First-principles data

r2SCAN+rVV10 gives the band of the rock of CH3 bonded to N (the 2nd highest in wavenumber of 3 such; 3 modes per cell) at the reacting site before the step O-H* + O-Hf(C5H5)(NMe2)2* → (O)2Hf(C5H5)(NMe2)* + HNMe2 (earlier: HfCp(NMe2)3 binds at O-H and loses NMe2 as HNMe2) on amorphous SiO2 with 4.1 OH per nm² (1.5 nm² cell) (remark: one small patch, and a learned potential made the glass) a proportion of the band due to the named motion of 64 %.
r2SCAN+rVV10 gives the band of the antisymmetric deformation of CH3 bonded to N (the higher in wavenumber of 2 such; 3 modes per cell) at the reacting site after the step O-H* + Hf(NEtMe)4 → O-Hf(NEtMe)3* + HNEtMe on Si(100)-(2×1):H,OH (one of each per dimer, OH at the same end of every dimer in a row) (lateral cell size 1.2 nm²) (remark: the product may have lower forms) a proportion of the band due to the named motion of 73 %.